{"compound": "aqueous cleavage of the Si-N bond of Si(OH)2-NH in the ring Si(OH)2NH(SiH2NH) (a cluster model of silicon nitride) by water", "system": "3 further explicit waters, in pure water, associative path", "method": "LC-ωPBE-D3(BJ)/SMD//B3LYP-D4", "remark": "this method missed its lab check; the change with temperature is unreliable; ωB97M-V's Si-N barriers are far below those from measured etch rates", "log10 of the per-bond transition state theory rate in s⁻¹ at 80 °C in pure H2O": 4.5, "log10 of the per-bond transition state theory rate in s⁻¹ at 160 °C in pure H2O": 4.4}